DFT results

r2SCAN run on CsTlCl3 [Fm-3m] finished: computed E_g (direct) = 1.803 eV